With optB88-vdW//rev-vdW-DF2, we obtain for Ir(Me-amd) adsorbed on Ir(111) (Me-amd: N,N'-dimethylacetamidinate) (remark: the same calculation in rev-vdW-DF2 missed its lab check) a formation energy ΔEf with respect to solid iridium and gaseous CH4, NH3 and H2 of 4.04 eV. With HSE06 (relaxed in HSE06), we obtain for N_O in a-InGaZnO4 (cooling rate 270 K/ps) (former O site (originally Zn/Zn/In/Ga neighbors at 2.00/2.00/2.09/2.26 Å), EF at CB edge, vs. 1/2 N2 and 1/2 O2) (remark: a learned potential made the glass; not checked against measurements, and a related check on crystals missed; one site in one model; includes a lasting rearrangement of the glass) an E_f (q = +1) of 4.75 eV. Calculations on splitting of CHCCHCC* into CHCC* + CHC* on the mixed aluminum/cobalt-terminated CoAl(110) surface with RPBE//rev-vdW-DF2 (remark: not checked against measurements) yield a ΔE of reaction with adsorbates at infinite separation of 0.99 eV. Calculations on the polar Pca2₁ phase of HfO2 with 6.25 cat.% Ce ((111) film, +2% biaxial strain, one Hf30Ce2O64 SQS) with r²SCAN+rVV10 yield an effective CN of Ce of 6.6, a mean bond length of cerium atoms of 2.271 angstrom, an effective CN of Hf of 6.7, a mean bond length of hafnium atoms of 2.144 angstrom, an effective CN of O of 3.4 and a mean bond length of oxygen atoms of 2.149 angstrom. With a collision-limit estimate on CCSD(T)//PBE0-D3(BJ), we obtain for the gas-phase reaction [InMe]2 → 2 InMe (remark: not checked against measurements; at the collision or kT/h limit) a maximum possible log10 k∞ at 200 °C, k∞ in s⁻¹ of 13.0, a maximum possible log10 k∞ at 300 °C, k∞ in s⁻¹ of 13.1 and a maximum possible log10 k∞ at 400 °C, k∞ in s⁻¹ of 13.1. With ωB97M-V//ωB97X-D3(BJ), we obtain for Cl⁻ production by DEA to gas-phase ZrCl4 with ZrCl3 as the neutral fragment (remark: not checked against measurements) a thermodynamic energy threshold E_thr at 0 K of 1.27 eV. With HSE06 (partly with r²SCAN force constants) + T-matrix and Boltzmann transport, we obtain for a Br(O) center in corundum (Al2O3) ([defect] = 1×10²⁰ cm⁻³, q = +1, ignoring scattering from mobile carriers) (remark: the same calculation in r2SCAN missed its lab check on dopants that give free carriers; the defect's scattering is probably a little low) an average inverse relaxation time for phonon-defect scattering at 2 THz of 1.2 ns⁻¹, an average inverse relaxation time for phonon-defect scattering at 3 THz of 10 ns⁻¹, an average inverse relaxation time for phonon-defect scattering at 4 THz of 170 ns⁻¹, an average inverse relaxation time for phonon-defect scattering at 6 THz of 220 ns⁻¹, an average inverse relaxation time for phonon-defect scattering at 8 THz of 160 ns⁻¹ and an average inverse relaxation time for phonon-defect scattering at 12 THz of 180 ns⁻¹. Calculations on a short-circuited thin-film capacitor of (001)-oriented P4mm PbZr0.5Ti0.5O3 contacted by the IrO2 planes of two SrIrO3(001) electrodes (17 cation planes thick, ending in PbO, ordered alloy, cubic perovskite SrIrO3 strained to fit the film, abrupt single-domain model) with PBEsol on r²SCAN+rVV10 geometries (remark: the same calculation in r2SCAN+rVV10 missed its lab check; sensitive to spin; includes any change in the interface's bonding) yield a Φn(P away from electrode) − Φn(P toward electrode) of 1.10 eV. Calculations on Mo_Al antisite paired with an Al interstitial in MoAl5 (R-3c) (minimum-energy arrangement from the configurations searched) with r²SCAN + dilute-defect thermodynamics (remark: not checked against measurements) yield an apparent activation energy of defect formation at 300 °C in the perfectly stoichiometric compound of 6.47 eV, an apparent activation energy of defect formation at 300 °C for a 0.2 at.% Al excess of 7.25 eV and an apparent activation energy of defect formation at 300 °C for a 0.2 at.% Mo excess of 4.48 eV. Calculations on the reaction RhCp(CO)* → Rh(CO)* + (Cp)* on Al/Rh-terminated RhAl(110) with rev-vdW-DF2 (remark: this method missed its lab check) yield an activation energy from the adsorbed reactant of 0.88 eV. With optB88-vdW//rev-vdW-DF2, we obtain for Cp adsorbed on Si-terminated CoSi2(111) precovered with 16.1 Si per nm² (1.12 nm² cell) (remark: the same calculation in rev-vdW-DF2 missed its lab check on clean surfaces) an energy of formation from CH4(g) and H2(g) of 5.07 eV and a change in E_ads with respect to the pristine surface (positive = less strongly bound) of -0.39 eV. Calculations on gaseous V(SH)4⁻ (triplet, anion of: tetrakis(sulfanyl)vanadium) with ωB97X-D3(BJ) yield a net atomic charge of vanadium in the Hirshfeld scheme of 0.15 e, a sum of Hirshfeld atomic charges within each sulfanyl group of -0.29 e, a Hirshfeld spin density on V of 1.86 and a Hirshfeld spin population on each sulfanyl ligand of 0.03.